Simulation summary

## metathesis reaction SiH2I2 + BH3 → SiH3I + BH2I in the gas phase
r²SCAN-D4//ωB97X-D3(BJ) results
remark: not checked against measurements
activation enthalpy at 298 K relative to the separated reactants on the singlet surface: 22.0 kJ mol⁻¹

## gas-phase reaction AlMe2(NiPr2) → AlMe2(NHiPr) + propene
PBE0-D3(BJ) results
remark: not checked against measurements
ΔH‡ (298 K), one step: 267.8 kJ mol⁻¹
single-step entropy of the transition state relative to the reactants at 298 K and 1 bar: -1 J/(mol K)

## the gas-phase reaction Hf(nBu)(NMe2)3 → HfH(NMe2)3 + C4H8, C4H8: 1-butene
PBE0-D3(BJ) results
remark: not checked against measurements
ΔH‡ (298 K), one step: 133.4 kJ mol⁻¹
single-step entropy of the transition state relative to the reactants at 298 K and 1 bar: -14 J/(mol K)

## the gas-phase reaction C6H5NH2 + SiF(OSiH3)3 → HF + Si(OSiH3)3(NHC6H5), second reactant: a molecular model of a fluoride; surface modeled: silica
r²SCAN-D4//ωB97X-D3(BJ) results
remark: not checked against measurements
activation enthalpy at 298 K relative to the separated reactants on the singlet surface: 91.5 kJ mol⁻¹

## gas-phase reaction cyclo[C(CH3)(SiI3)CHCHCHCH] → cyclo[C(CH2)CHCHCHCH] + SiHI3
ωB97M-V//PBE0-D3(BJ) results
remark: this method missed its lab check on main-group barriers
enthalpy of activation at 298 K for a single step: 328.4 kJ mol⁻¹

## H + WOF4 → HF + WOF3 (abstraction, gas phase)
PW6B95-D3(BJ)//ωB97X-D3(BJ) results
remark: the same calculation in ωB97M-V missed its lab check on activation energies; strong spin-orbit coupling is left out
enthalpy of the doublet transition state relative to the separated reactants at 298 K: 61.1 kJ mol⁻¹

## gas-phase reaction Al(NHtBu)3 → Al(NH2)(NHtBu)2 + Me2C=CH2
ωB97M(2)//PBE0-D3(BJ) results
remark: not checked against measurements
ΔH‡ (298 K), one step: 278.9 kJ mol⁻¹

## the gas-phase reaction Al(CH3CH(CH2)CH3)2(acac) → Al(CH3C(O)CHC(CH2)O)(CH3CH(CH2)CH3) + CH3CH(CH3)CH3, acac: acetylacetonate
rev-vdW-DF2//PBE0-D3(BJ) results
remark: the same calculation in ωB97M-V missed its lab check on main-group barriers
enthalpy of activation at 298 K for a single step: 196.9 kJ mol⁻¹

## the gas-phase abstraction Al(CH3CH(CH3)O)(CH3)2 + CH3 → Al(CH3C(CH3)O)(CH3)2 + CH4
PBE0-D3(BJ)//ωB97X-D3(BJ) results
remark: the same calculation in ωB97M-V missed its lab check on activation energies
enthalpy of the doublet transition state relative to the separated reactants at 298 K: 13.2 kJ mol⁻¹

## the gas-phase reaction SbH2(OMe) → SbH3 + HCHO
ωB97M(2)//PBE0-D3(BJ) results
remark: not checked against measurements
ΔH‡ (298 K), one step: 244.7 kJ mol⁻¹

## gas-phase reaction SiHBr3 → SiBr2 + HBr
PBE0-D3(BJ) results
remark: the same calculation in ωB97M-V missed its lab check on main-group barriers
enthalpy of activation at 298 K for a single step: 238.7 kJ mol⁻¹
entropy change on activation at 298 K and 1 bar, one step: 15 J/(mol K)

## gas-phase reaction Cu(Me-amd) → CuH + CH3NC(CH3)NCH2, Me-amd: N,N'-dimethylacetamidinate
RPBE//PBE0-D3(BJ) results
remark: the same calculation in ωB97M-V missed its lab check on main-group barriers; the saddle lies below the separated products
enthalpy of activation at 298 K for a single step: 29.6 kJ mol⁻¹

## gas-phase addition of H2O to MoO2I2 to form MoO(OH)2I2
ωB97M-V//ωB97X-D3(BJ) results
remark: not checked against measurements
activation enthalpy at 298 K relative to the separated reactants on the singlet surface: 76.3 kJ mol⁻¹

## gas-phase reaction Al(CH3CH(CH2)CH3)I2 → Al(CH3)I2 + CH3CHCH2
r²SCAN-D4//PBE0-D3(BJ) results
remark: the same calculation in ωB97M-V missed its lab check on main-group barriers
enthalpy of activation at 298 K for a single step: 131.6 kJ mol⁻¹

## gas-phase reaction Ir(iPr-amd)(CO)2 + H2 → IrH(CO)2 + HiPr-amd, iPr-amd: N,N'-diisopropylacetamidinato
PBE0-D3(BJ) results
remark: not checked against measurements; the saddle lies below the separated products; oxidative addition wasn't searched
one-step barrier height in enthalpy at 298 K with respect to the free reactants: 87.2 kJ mol⁻¹
S(TS) − ΣS(separated reactants) at 298 K and 1 bar, one step: -137 J/(mol K)

## gas-phase reaction SiH3(NEt2) + HF → SiH3F + HNEt2
ωB97M-V//PBE0-D3(BJ) results
remark: not checked against measurements; the barrier from the reactants' complex may be much higher
one-step barrier height in enthalpy at 298 K with respect to the free reactants: 3.6 kJ mol⁻¹
activation Gibbs energy ΔG‡ at 298 K and 1 bar for a single step, with separated reactants as the zero of energy: 51 kJ mol⁻¹
activation Gibbs energy ΔG‡ at 500 K and 1 bar for a single step, with separated reactants as the zero of energy: 84 kJ mol⁻¹
activation Gibbs energy ΔG‡ at 700 K and 1 bar for a single step, with separated reactants as the zero of energy: 116 kJ mol⁻¹